Simulation summary

Task: estimate the r²SCAN result for Fe2Pd7 [Fmmm].
Answer: unit-cell edge length a 3.956 Å, b 11.10 Å, unit cell dimension c 11.88 Å, crystal density 10.91 g cm⁻³, avg. NN distance rNN 2.635 Å and shortest interatomic distance 2.625 Å

Task: estimate the DD-RSH-CAM result for Hf2TiGeO8 [P2/m].
Answer: calculated width of the largest electronic gap close to EF 5.112 eV and calculated HOMO-LUMO energy gap ΔEHL 5.112 eV

Task: estimate the r²SCAN result for a (0 0 1) slab of AgCu [P4/nmm, No. 129] (14.0 Å thick film).
Answer: near-Fermi-level density of states (DOS, window half-width ≈ 0.2 eV) 0.278 states/eV per atom

Task: estimate the r²SCAN result for Sc substituting for Zr (Sc(Zr)) in ZrNbV4 [F-43m, No. 216] (on 1 of 4 sublattice sites).
Answer: energy of substitution 0.83 eV

Q: What does r²SCAN give for MgAl23N16As8 [P3m1, No. 156]?
A: The unit-cell edge length a is 6.731 Å and the unit cell dimension c is 16.91 Å.

Task: estimate the GGA-PBEsol result for Ti3IrCo2 [P-3m1, No. 164].
Answer: unit-cell edge length a 4.241 Å and unit cell dimension c 10.38 Å

Task: estimate the HISS result for a (0 1 0) slab of Ti2VSi3 [Amm2, No. 38] (9.3 Å thick film).
Answer: calculated band-gap energy 0.00 eV

Q: What does WC give for Pb substituting for Cu (Pb(Cu)) in cuprous chromite [Cmcm, No. 63] (on 1 of 8 sublattice sites) (remark: doubtful: it includes the strain energy of another functional's geometry)?
A: The energy of substitution is 1.08 eV.

Q: What does HSE give for a neutral Cu antisite on the Al site (Cu(Al)) (site 5 of 6) in Pt3CuAl6 [P3m1, No. 156] (40-atom supercell, elemental reference states) (remark: doubtful: it includes the strain energy of another functional's geometry)?
A: The formation energy is 1.29 eV.

Task: estimate the PET-MAD-S 1.6 (machine-learned potential) result for a (1 0 0) slab of Cu5Zn2Al [I4/mmm, No. 139] (7.4 Å thick film).
Answer: specific surface energy 1.61 J/m^2

Q: What does r²SCAN give for the neutral Y vacancy (V(Y)) in YZrSe3 [P-1, No. 2] (cell size N_atoms = 30)?
A: The average outward movement of the atoms coordinating the defect site is 0.026 Å and the largest host-atom relaxation distance is 0.309 Å.

Task: estimate the GGA-PBEsol result for Cu4NiAgAl6 [I4/mmm, No. 139].
Answer: near-Fermi-level density of states (DOS, window half-width ≈ 0.4 eV) 0.225 states/eV per atom

Task: estimate the HSE result for Pb4Sn2Mg2Te7S [P1, No. 1].
Answer: crystal density 6.774 g cm⁻³, avg. NN distance rNN 2.928 Å, unit-cell edge length a 7.738 Å, b 8.882 Å, unit cell dimension c 8.917 Å and average distance between Te and its 6 nearest neighbours 3.187 Å

Task: estimate the GGA-PBEsol result for HgZn4S2Te3 [Cm, No. 8].
Answer: average electron effective mass 0.07 mₑ

Q: What does HSE give for In5GaTe4Se2 [P3m1, No. 156]?
A: The near-Fermi-level density of states (DOS, window half-width ≈ 0.4 eV) is 0.374 states/eV per atom.

Q: What does GGA-PBEsol give for a (1 0 0) slab of MgLaRhGe2 [I-4m2, No. 119] (10.4 Å thick film)?
A: The electron work function is 3.68 eV.

Task: estimate the r²SCAN result for a neutral Br interstitial (Br(i)) in Cs2NaAsBr6 [Fm-3m, No. 225] (cell size N_atoms = 30).
Answer: net μ_spin per cell 1 μB and largest local magnetic moment (spin contribution) 0.455 μB

Task: estimate the MS-PBEl result for Na3TeF [Pm-3m, No. 221].
Answer: absorption edge at α = 10 μm⁻¹ 4.017 eV, reflectance R at λ = 589 nm 12.45 %, real part of the complex refractive index at 589 nm 2.091, 589 nm extinction coefficient 0.000 and real part of the complex refractive index at 193 nm 1.770

Task: estimate the r²SCAN+SOC result for a (1 1 0) slab of PtAg3Zn4 [P4/mmm, No. 123] (10.2 Å thick film).
Answer: electron work function 4.61 eV

Task: estimate the HISS result for BaPdIn [C2/m, No. 12].
Answer: calculated band-gap energy 0.00 eV

Task: estimate the r²SCAN result for a (1 0 0) slab of ZrTi2In5 [I4/mmm, No. 139] (10.6 Å thick film).
Answer: electron work function 4.14 eV

Q: What does HISS give for CoAu5In2 [Pm, No. 6]?
A: The magnetic moment per atom is 0.24 Bohr magnetons per atom.

Q: What does HISS give for a (0 0 1) slab of VW2Si6 [C222, No. 21] (6.4 Å thick film)?
A: The electron work function is 4.35 eV.

Q: What does optB88-vdW give for La5YAg4 [P4/mmm, No. 123] (remark: doubtful: it includes the strain energy of another functional's geometry)?
A: The E_form is -0.22 eV per atom.